Simulation summary

| crystal | symmetry | case | method | remark | result |
|---|---|---|---|---|---|
| HCl | Pnma | at 1.5 GPa | TASK | - | hole effective mass m_h* harmonically averaged over directions 1.661 m0 |
| Cs₂CaPb₂Te₄ | No. 12 | - | DFT-PBEsol | - | formation energy from the elements -0.86 eV per atom |
| Ti2W2SSe7 | P3m1 | - | SCAN | doubtful: it includes the strain energy of another functional's geometry | formation energy from the elements -0.83 eV per atom |
| Nb₂RuAl₃ | No. 194 | - | hybrid DFT (HSE06) | - | V/N 15.3 Å³/atom |
| F | Cmce | - | r²SCAN+D3(BJ) | - | theoretical minimum direct band gap 3.925 eV |
| Na₂Ba₂UO₂S₄ | No. 2 | +2.4% uniaxial deformation along [001] | hybrid DFT (HSE06) | - | distance from O to its farthest first-shell neighbor 1.848 angstrom |
| Sc₂V₃Rh | No. 166 | - | SevenNet-0 (machine-learned potential) | - | V/N 17.0 Å³/atom |
| A15 Mo₃Al | No. 223 | (111) plane strained biaxially by +2.25% | EAM (force field) | - | V/N 16.8 Å³/atom |
| NiCoSn₈ | No. 21 | - | DFT (r2SCAN) | - | V/N 22.7 Å³/atom |
| CH₃N₃O₂Se | No. 2 | +1.6% (010) biaxial strain, out-of-plane dimension fixed | HSE06+BSE | - | E_B of the lowest-lying direct exciton 3.348 eV; excitation energy of the lowest-lying bright excitonic state 3.019 eV |
| Pd₄AuNiSn₄ | No. 6 | - | DFT-PBEsol | doubtful | density of states within about 0.2 eV of the Fermi energy 0.434 states/eV per atom |
| TlAgMnSnBr₆ | No. 146 | - | DFT-PBEsol | - | net spin moment 0.50 Bohr magnetons per atom |
| TiCo₄Cu | No. 216 | - | DFT (r2SCAN) | doubtful | D_calc 8.007 g/cm^3; avg. NN distance r_NN 2.468 angstrom; unit cell dimension a 6.604 angstrom; mean distance d_avg of the 16 nearest atoms from the Cu site 2.768 angstrom |
| AgHg2InS4 | Pmn21 | - | MACE-MPA-0+D3(BJ) (machine-learned potential) | - | V/N 25.3 Å³/atom |
| MgBeSnPbP4 | Ama2 | - | PET-OMAD-S+D3(BJ) (machine-learned potential) | - | VRH shear modulus G 26.89 GPa; VRH-averaged elastic modulus E 70.91 GPa; max. Γ phonon freq. (computed cell) 637.2 1/cm; energy per atom referenced to the I-4 atomic arrangement 18.33 meV/atom; Poisson's ratio (Voigt–Reuss–Hill average) 0.319; longitudinal wave velocity of the polycrystalline aggregate 4.690 km s⁻¹ |
| MgHgPb2P4 | I-4 | - | PET-OMAD-S (machine-learned potential) | - | V/N 26.3 Å³/atom |
| YGa3 | Pm-3m | -2% biaxial strain in the (001) plane | DFT (LDA) | - | V/N 17.5 Å³/atom |
| Ruddlesden-Popper dibarium stannate | - | at a pressure of 3 GPa | hybrid DFT (HSE06) | - | energy at which optical absorption first reaches 10 per micrometre 5.533 eV; reflectivity at 589 nm 9.953 %; optical constant n at 589 nm 1.922; Im(ñ) at 589 nm 0.000; optical constant n at 193 nm 2.345; Im(ñ) at 193 nm 0.337 |
| Ga₃Al₅Sb₇As | No. 160 | - | DFT (LDA) | doubtful: it includes the strain energy of another functional's geometry | formation energy from the elements -0.17 eV per atom |
| InBiSe₂ | No. 160 | R3m-type order, 55% pairs of dissimilar atoms | DFT (r2SCAN) | - | D_calc 6.647 g/cm^3; avg. NN distance r_NN 2.888 angstrom; unit cell dimension a 8.399 angstrom; unit-cell edge length c 23.64 angstrom |
| In₆GaP₆Sb | No. 160 | - | AM05 | - | theoretical E_gap 0.00 eV |
| ordered Hf₀.₂₅Zr₀.₇₅N | No. 12 | -1.5% uniaxial deformation along [100] | SevenNet-l3i5 (machine-learned potential) | - | E_strain 2.185 meV/atom; uniaxial stress (tension positive) -3.836 GPa |
| ScInSi2O7 | Imma | - | DFT (r2SCAN) | - | hole effective mass m_h* harmonically averaged over directions 1.138 m0 |
| V₂Rh₂In | No. 139 | - | MACE-MPA-0 (machine-learned potential) | without LO-TO splitting | highest-frequency Γ mode without LO–TO splitting 235 1/cm |